We ran HSE06 on r2SCAN geometries on an In atom (bonded to 4 O; 3.88 Å from the defect) at an O vacancy holding two H (charge +2; as one H on metal and a hydroxyl; the missing O was bonded to 4 In and 1 Zn; nearest metals Zn at 2.0 Å, In at 2.3 Å, In at 2.6 Å, In at 2.7 Å and In at 2.8 Å) in amorphous InZnO_x (In/Zn = 5/1) (remark: such values missed their lab check, which had only other elements; a learned potential made the glass) and found that its ¹¹⁵In NQCC (C_Q) is 337 MHz.
When the gas-phase reaction [LiMe]2 → 2 LiMe is calculated with a collision-limit estimate on PBE0-D3(BJ) (remark: not checked against measurements), the log10 k_∞ (s⁻¹), upper bound, 200 °C is -4.6, the log10 k_∞ (s⁻¹), upper bound, 300 °C is -0.9 and the log10 k_∞ (s⁻¹), upper bound, 400 °C is 1.7.
When the reaction Si-CH3 + H2O → Si-OH + CH4 of one molecule with one Si-CH3 bond in organosilicate glass (SiCOH) with one methyl group to three Si (modelled as Si30C10O55H30) (at one 1.83 Å bond picked for a low transition state, with the attacked Si bonded to 3 O and 1 C, and the leaving C to 3 H and 1 Si at angles of 109°, 111° and 113° to the bond) is calculated with PBE0-D3(BJ) on r2SCAN+rVV10 geometries (remark: the glass is a bond-switching model), the calculated Γ-point band gap of the cell before the molecule is introduced is 8.08 eV, the calculated Γ-point electronic gap of the cell in the initial state (molecule in place, not yet reacted) is 7.58 eV, the calculated Γ-point band gap of the cell at the transition state is 6.79 eV and the calculated E_g (supercell, Γ, product state) is 8.08 eV.
We ran DFT-PBEsol on HfSi2 [Cmcm] (remark: not checked against measurements) and found that its E_f(Schottky) per formula unit, defects at infinite separation is 2.48 eV, its antisite defect pair formation energy in the dilute limit, without binding energy is 4.99 eV, its Hf Frenkel defect formation energy per pair, non-interacting limit is 7.06 eV and its Si Frenkel defect formation energy per pair, non-interacting limit is 4.32 eV.